First-principles data

Crystal & Space group & System & Theory & Remark & Result \\
\hline
Al2O3 on Si(001) & - & Al atom (bonded to 5 O at 1.79 to 1.98 Å; 7.0 Å into the amorphous Al2O3 from the interface) in a stack & HSE06 & one small model of the interface & IAO partial charge on Al in the ground state 1.36 e \\
gas-phase reaction AlCl2(OCH2CF3) → AlCl2 + OCH2CF3 & - & - & a collision-limit estimate on ωB97M(2)//PBE0-D3(BJ) & not checked against measurements & maximum possible log10 k∞ at 200 °C, k∞ in s⁻¹ -34.2; maximum possible log10 k∞ at 300 °C, k∞ in s⁻¹ -24.8; maximum possible log10 k∞ at 400 °C, k∞ in s⁻¹ -18.1 \\
amorphous indium gallium zinc oxide with an atomic ratio of In:Ga:Zn = 3:1:1 & - & O atom (neighbours Ga at 1.88 Å (which has 4 O), In at 2.15 Å (3 O), In at 2.24 Å (5 O), In at 2.52 Å (6 O); 3.09 Å from the defect) at an O vacancy (charge +1; the missing O was bonded to 2 In and 1 Zn; nearest metals In at 1.5 Å, In at 2.5 Å, Zn at 2.7 Å, Ga at 3.2 Å and In at 3.5 Å) & LAK on r²SCAN geometries & not checked against measurements; a learned potential made the glass; this form is never the stable one in HSE06 & contact hyperfine parameter for O-17 -47.6 MHz; smallest-magnitude principal value of the ¹⁷O hyperfine tensor -36.8 MHz; oxygen-17 principal hyperfine parameter A of intermediate magnitude -37.0 MHz; ¹⁷O HFC tensor principal value of greatest magnitude -69.1 MHz \\
amorphous In-Zn-O with In:Zn = 1:3 & - & In atom (bonded to 6 O; 3.13 Å from the defect) at interstitial H (charge -1; as H on metal; nearest metals Zn at 1.6 Å, Zn at 1.9 Å, In at 2.9 Å, Zn at 3.0 Å and Zn at 3.0 Å) & r2SCAN & not checked against measurements; a learned potential made the glass; usually not the lowest form at this charge; without the cell's charged background, about 0.2 eV higher per unit of positive charge; with the core hole its sign may differ & initial-state ΔBE(In 1s) vs. the In mean in the defect-free film 0.20 eV; initial-state ΔBE(In 1s) vs. the same atom without the defect 0.14 eV \\
a-SiO$_{2}$ with an OH site density of 4.1 sites/nm² & - & reaction O-H* + HfCl4 → O-HfCl3* + HCl at a full inhibitor layer of benzotriazole (bound by benzotriazole + OH* → C6H4N3* + H2O; 2.1 per nm²), less one molecule per cell,, 1.45 nm² periodic slab model & optB88-vdW//r²SCAN+rVV10 & not checked against measurements; one patch of a glass that a learned potential made; the reference layer relaxed to a lower form; the slab has a lower form & transition-state energy referenced to the reactants at infinite separation -0.19 eV; reaction barrier from the adsorbed state 1.19 eV; increase in TS energy caused by the inhibitor, relative to the uninhibited surface, each at its best site 0.50 eV; ΔE$_{r}$ for forming the adsorbed products from the non-interacting reactants -0.48 eV; reaction energy including product desorption, relative to the separated reactants -0.51 eV \\
aqueous half-reaction [MoO2Cl(OH)2]²⁻ + H2O + H⁺ + e⁻ ⇌ [MoCl(OH)5]²⁻ & - & - & PBE0-D3(BJ)/SMD//B3LYP-D4 with 12 explicit outer waters & the method's mean absolute error on like measurements is 0.19 V & E⁰ vs. standard hydrogen electrode -0.12 V \\
ruthenium monoaluminide & Pm$\bar{3}$m & vacancy-assisted Mn migration, substituting for Al, as a complex with a vacant Al site & r2SCAN & this method missed its lab check; the vacancy wasn't relaxed in its final electronic state & Q at fixed vacancy concentration 4.16 eV \\
ZrO$_{2}$($\bar{1}$11) (monoclinic, clean surface) & - & etch step PF3(g) → F (on 1 Zr) + PF2 (on 1 O and 2 Zr) (PF3 breaking its P-F bond), lateral cell size: 1.33 nm² & r²SCAN+rVV10 & not checked against measurements; the path starts from an adduct & reactant adsorption energy (negative if bound) -1.49 eV \\